Computed values

compound & case & functional & remark & ¹¹⁵In nuclear quadrupole coupling constant (C_Q) [MHz] & electric field gradient asymmetry parameter \\
\hline
InGaZnO$_4$ in the amorphous phase & In atom (bonded to 4 O; to 5 O without the defect; 3.09 Å from the defect) at an O vacancy holding one H (charge -1; as H on metal; the missing O was bonded to 1 In, 1 Ga and 2 Zn; nearest metals Ga at 1.7 Å, Zn at 2.0 Å, Zn at 2.4 Å, In at 3.1 Å and Ga at 3.2 Å) & r²SCAN & such values missed their lab check, which had only other elements; a learned potential made the glass; it may ionize in a larger cell; metals trap two of the electrons, and in HSE06 such forms are almost never as stable as charge +1 & -199 & 0.83 \\